First-principles data

With TASK, we obtain for an O vacancy near the interface of Al2O3 on As-terminated In0.5Ga0.5As(001) (3.6 Å into the amorphous Al2O3 from interface 2, the lower As-terminated (001) face of In0.5Ga0.5As against Al2O3, at a site bonded to 3 Al) (remark: one site in one model; one charge is only metastable; the glass itself may hold the carrier; includes a wider rearrangement of the stack; a lower structure may be missing; the same calculation in HSE06 missed its lab check) a thermodynamic charge transition level ε(+2/+1) referenced to the In0.5Ga0.5As valence band maximum of 1.63 eV.